Computed values

Calculations on a neutral Cu interstitial (Cu(i)) in magnesium cadmium zinc oxide Mg4CdZn3O8 (space group P3m1) (48-atom host supercell, chemical potentials taken from the elemental phases) with DFT (LDA) (remark: doubtful: it includes the strain energy of another functional's geometry) yield an E_form of 2.26 eV.